zirconium digermanide (ZrGe2) (P4/nmm, no. 129) by LDA (remark: doubtful: it includes the strain energy of another functional's geometry) -> total energy with respect to the P6222 structure 173.8 meV atom⁻¹